DFT results

r²SCAN+rVV10//rev-vdW-DF2 run on the reaction Ru(C6H6)(chd)* → Ru(C6H6)* + chd* on Ru(10-15) precovered with 5.9 NH per nm², 1.69 nm² cell, chd: 1,3-cyclohexadiene (remark: the same calculation in rev-vdW-DF2 missed its lab check on clean surfaces' barriers; the barrier may be far too high, as the path may not begin at the reactant's lowest pose; the layer rearranges into a higher form than its reference, and a lower one may exist; the search may have missed a lower arrangement of the layer; DFT didn't follow the whole path) finished: TS energy vs. gas-phase reactant = -1.52 eV